Simulation summary

Q: What does r2SCAN+rVV10 give for Cs₂ZnSnTe₄ (I4̄2m, no. 121)?
A: The cell volume per atom is 37.5 Å^3/atom.